DFT results

compound; space group; system; method; remark; result
YZn₃; Pnma; DFT-r2SCAN optimised structure, b0 < a0 < c0; r²SCAN; -; ballistic conductance per area (across the (111) plane) 0.465 ×10¹⁵ S/m²
MoN; Pnma; dissolved Ti, rich limits set by the pure elements or spontaneous vacancies, ignoring other compounds; r²SCAN; "not checked against measurements; the perfect host can distort, which makes this less sure; this route is in doubt"; "equilibrium activation energy of diffusion as an interstitial, from its most stable site (Mo-rich) 9.74 eV; equilibrium activation energy of diffusion as an interstitial, from its most stable site (N-rich) 10.76 eV"
freestanding (001)-oriented tetragonal Hf₀.₅Zr₀.₅O₂ (P42/nmc) thin film with a thickness of 2 cation layers; -; indexed on a 3.6 × 3.6 × 5.2 Å cell, Hf and Zr in alternate planes, in-plane lattice relaxed, with areas as cut, bare, held to its symmetry; PBEsol on r2SCAN+rVV10 geometries; "not checked against measurements; keeps its phase only while its symmetry is held"; "surface energy (mean of both faces) 0.7 J/m2; energy relative to the bulk monoclinic (P21/c) phase 668.0 meV per cation; magnitude of the difference between its faces' vacuum levels 0.00 eV"
the reaction CH3CH2C(O)CHCHC* + O* → CH3CHC(O)CHCHC* + OH* on Rh(211); -; -; rev-vdW-DF2; this method missed its lab check; activation barrier from the separately adsorbed reactants 1.05 eV
a-Ga-Zn-O (cation ratio Ga:Zn = 1:5); -; "Zn atom (neighbours O at 1.91, 1.96, 2.01 and 2.17 Å; nearest metal Zn at 2.94 Å; 3.06 Å from the defect) at interstitial H (charge 0; as H on metal; nearest metals Zn at 1.7 Å, Zn at 1.8 Å, Zn at 3.1 Å, Zn at 3.3 Å and Ga at 3.3 Å)"; r²SCAN; "a learned potential made the glass; the structure isn't a minimum in HSE06; this form is never the stable one in HSE06"; "net s spin on the atom (in its PAW sphere) -0.001 electrons; net p spin on the atom (in its PAW sphere) -0.001 electrons; net d spin on the atom (in its PAW sphere) 0.005 electrons"
cleavage of the Si-N bond in Si(NH₂)₂F-NHSiH₃ (Si3N4 cluster model) by aqueous HF in the presence of acetic acid; -; microsolvated by 3 additional H2O, c(preassociated etchant) = 1 mol/L, associative path; r2SCAN-D4/SMD//B3LYP-D4; "this method missed its lab check; in ωB97M-V/SMD it lies below a neighboring minimum, so is no barrier from that side"; "Gibbs energy of the first transition state relative to the separated reactants (Si-F forms, 25 °C) 3.6 kJ/mol; Gibbs energy of the second transition state relative to the separated reactants (H transfer, 25 °C) -62.5 kJ/mol; Gibbs energy of the fourth transition state relative to the separated reactants (H transfer, 25 °C) -94.5 kJ/mol"
Si–O bond cleavage in Si(OH)₂F-OSi(OH)₃ (a cluster model of SiO₂) by H₂PO₄⁻ in aqueous solution; -; 1 M etchant, 3 more waters treated explicitly, associative channel; ωB97M-V/C-PCM//B3LYP-D4; "this method missed its lab check; the change with temperature is unreliable"; "log10 of the Eyring rate per bond in s⁻¹ (80 °C, 1 mol/L of etchant) 4.5; log10 of the Eyring rate per bond in s⁻¹ (160 °C, 1 mol/L of etchant) 5.9"
a-In–Ga–Zn–O with cation ratio In:Ga:Zn = 2:1:2; -; "O atom (neighbours Zn at 1.91 Å (which has 4 O), Zn at 1.99 Å (3 O), In at 2.10 Å (6 O), Zn at 2.13 Å (5 O); 2.97 Å from the defect) at interstitial H (charge -1; as H on metal; nearest metals Zn at 1.6 Å, Zn at 1.7 Å, Ga at 2.8 Å, Zn at 3.3 Å and Ga at 3.3 Å)"; LAK on r2SCAN geometries; "such values missed their lab check; a learned potential made the glass; usually not the lowest form at this charge"; "quadrupole coupling C_Q of ¹⁷O -2.24 MHz; field-gradient asymmetry η 0.59"
amorphous Ga₂O₃; -; "O atom (neighbours Ga at 1.82 Å (which has 5 O), Ga at 1.84 Å (4 O), Ga at 1.89 Å (4 O); 3.07 Å from the defect) at an O vacancy (charge +2; the missing O was bonded to 3 Ga; nearest metals Ga at 2.2 Å, Ga at 2.4 Å, Ga at 2.7 Å, Ga at 3.4 Å and Ga at 3.5 Å), 1 eV broadening applied, energy calibrant: measured ZnO peak"; r2SCAN with half a core hole; "such values missed their lab check; a learned potential made the glass"; "onset of the O K-edge absorption (where the cross-section reaches 0.25 Mb) 533.51 eV; centroid of the O K-edge absorption (over 528 to 548 eV) 539.57 eV; peak energy of the O K-edge absorption (1st of 3 peaks) 535.5 eV; peak energy of the O K-edge absorption (2nd of 3 peaks) 537.1 eV; peak energy of the O K-edge absorption (3rd of 3 peaks) 539.2 eV"
reaction Ni(CH2CHCH2)Cp(g) + AlI3(g) → NiAl(s) + 8/5 CpH(g) + 13/10 I2(g) + 2/5 HI(g); -; -; CCSD(T) with measured sublimation enthalpies and rev-vdW-DF2's formation energy of the solid; -; reaction enthalpy at 298 K 1.96 eV
the gas-phase ion-pair formation e⁻ + (CH2SiH2)2 → C2H7Si2⁺ (SMILES [CH]1[SiH2]C[SiH2]1) (rearranged) + H⁻ + e⁻; -; parent molecule: 1,3-disilacyclobutane; r2SCAN-D4//ωB97X-D3(BJ); not checked against measurements; thermochemical threshold energy at 0 K 9.95 eV
surface reaction TiF₄* + AlCl₃* → AlCl₃F* + TiF₃* on the Al-terminated γ-TiAl(110) surface; -; -; rev-vdW-DF2; this method puts whole depositions too far uphill; reaction energy (each species adsorbed separately) 0.82 eV